First-principles data

r2SCAN+rVV10 gives C26H18N4Ni (Cmc21) (at 2 GPa) a calculated direct band gap of 1.373 eV.

DFT-LDA gives Pb5Ge3O8 (I4mm) an electron band mass of 0.35 m_e.

DFT (r2SCAN) predicts that CoNiAl2 (P4/mmm) has a ρ of 6.191 g cm⁻³, a mean nearest-neighbour distance of 2.458 Å, a lattice parameter a of 2.828 Å, a unit cell dimension c of 5.754 Å and a mean distance d_avg of the 8 nearest atoms from the Co site of 2.453 Å.

DFT-LDA predicts that Be2Si2P3As (C2) has an E_f of -0.35 eV/atom.

rev-vdW-DF2 gives Ga2B4N5P (P3m1) an average volume per atom of 11.5 A^3/atom.

DFT (r2SCAN) predicts that Ti2Sb2TeSe (Imm2) has an E_f of -0.65 eV/atom.

MACE-MPA-0 (machine-learned potential) gives ZrY2N3 (P-3m1) a bulk modulus B of 186 GPa.

SevenNet-l3i5 (machine-learned potential) predicts that Mo5Ti2 (I4/mmm) has a shear modulus (VRH average) of 40.23 GPa, an isotropic Young's modulus in the Voigt–Reuss–Hill (VRH) scheme of 113.2 GPa, an elastic tensor component C11 of 278.5 GPa, an elastic tensor component C12 of 157.6 GPa, an elastic tensor component C13 of 172.6 GPa and an elastic tensor component C33 of 259.6 GPa.

DFT (r2SCAN) predicts that NiCo3Lu2Si4 (I212121) has a DOS within ~0.4 eV of EF of 0.580 states/eV per atom and an E − E(C222 ordering) of 2.421 meV/atom.

DFT (r2SCAN) predicts that In5AuSc (P4/mmm) (-1% strain applied along the [001] axis) has a DOS within ~0.2 eV of EF of 0.403 states/eV per atom, a strain energy per atom of 0.336 meV/atom and a uniaxial tensile stress (negative in compression) of -0.642 GPa.

hybrid DFT (HSE06) predicts that Cs2NiH4 (I4/mmm) (remark: doubtful: it includes the strain energy of another functional's geometry) has an E_f of -0.27 eV/atom.

DFT (r2SCAN) predicts that Cd2Zn2SSe3 (P-421m) has a hole eff. mass (directional harmonic avg.) of 0.291 m_e and a median optical excitation energy of 5.787 eV.

AM05 predicts that NiRhAl2 (Fm-3m) has a lowest q = 0 optical phonon frequency ν_opt (minus sign if imaginary) of 177.9 cm⁻¹.

DFT (PBEsol) gives Al2TiSc3O9 (P-3m1) an E_f of -2.95 eV/atom.

hybrid DFT (HSE06) gives SnHf4Se6Te4 (P3m1) a DOS within ~0.4 eV of EF of 0.084 states/eV per atom.

DFT (PBEsol) gives BaSc2FeO6 (R-3) an E_f of -2.61 eV/atom.